Computed values

DFT (PBEsol) gives the band of the N-H stretch of weakly hydrogen-bonded NH bonded to two Si (one mode per cell) at the reacting site after the step N-H* + SiCl4 → N-SiCl3* + HCl on β-Si3N4(0001) functionalized with NH2 at 6.0/nm² and NH at 6.0/nm² (in-plane cell area of 1.5 nm²) (remark: the product may have lower forms) an avg. bond length (stretching bonds) of 1.030 Å. rev-vdW-DF2 predicts that the band of the antisymmetric Ge-H stretch of GeH2 bonded to Ge and Si (one mode per cell) at the reacting site after the step Ge2H6(g) → Ge2H5* + H* (at the two atoms of one dimer (bare Si and bare Si)) on H/Si(001)-(2×1) (fully covered apart from the reacting sites) (in-plane cell area of 2.4 nm²) (remark: the product may have lower forms) has an avg. bond length (stretching bonds) of 1.546 Å. rev-vdW-DF2 predicts that the band of the O-C stretch of CH2 bonded to O and Ru (mixed with the wag of CH2 bonded to O and Ru; one mode per cell) at the reacting site after the step OMe* → H2C=O* + H* (earlier: OMe is adsorbed alone) on clean Ru(0001) (in-plane cell area of 1.0 nm²) (remark: the product may have lower forms) has an avg. bond length (stretching bonds) of 1.406 Å. r2SCAN+rVV10 gives the band of the Si-O stretch of OH bonded to Si (mixed with the bend of OH bonded to Si; motion of the slab's own bonds; 6 modes per cell) at the reacting site before the step O-H* + SiMe3(NMe2) → O-SiMe3* + HNMe2 on SiO2(101) (α-cristobalite, 4.9 single silanols/nm²) (in-plane cell area of 1.6 nm²) an avg. bond length (stretching bonds) of 1.630 Å, a k_∥ (Cartesian, interatomic, along the bond) of 26.3 eV/Å² and a band composition (share of the assigned motion) of 54 %. DFT (PBEsol) gives the band of the antisymmetric Hf-O stretch of O bonded to three Hf (mixed with the skeletal bend at Hf bonded to three Cl and three O; the lower in wavenumber of 2 such; one mode per cell) at the reacting site before the step O-H* + O-HfCl3* → (O)2HfCl2* + HCl (earlier: HfCl4 binds at O-H and loses Cl as HCl; one surface proton had also moved) on hydroxylated m-HfO2(001) with 7.6 bridging OH/nm² (in-plane cell area of 1.1 nm²) an avg. bond length (stretching bonds) of 2.087 Å. DFT (PBEsol) gives the band of the symmetric Ru-C stretch of C bonded to O and Ru (mixed with the symmetric Ru-C stretch of C bonded to three C and Ru; skeletal bend at C bonded to three C and Ru; one mode per cell) at the reacting site after the step Ru(dmbd)(CO)3 → Ru(dmbd)(CO)2* + CO (dmbd = 2,3-dimethylbutadiene) on α-Al2O3(0001) (hydroxylated, bridging OH: 15.3 nm⁻²) (in-plane cell area of 1.4 nm²) (remark: the product may have lower forms) an avg. bond length (stretching bonds) of 1.869 Å. DFT (PBEsol) predicts that the band of the N-C stretch of CH3 bonded to N (mixed with the C-C stretch of CH3 bonded to C; the 3rd highest in wavenumber of 3 such; 3 modes per cell) at the reacting site after the step Hf(NEtMe)4 → Hf(NEtMe)3* + NEtMe* on bare Ge(100), with buckled dimers (p(2×2)) (1.3 nm² cell) (remark: another conformer than in r2SCAN+rVV10; the product may have lower forms) has an avg. bond length (stretching bonds) of 1.463 Å.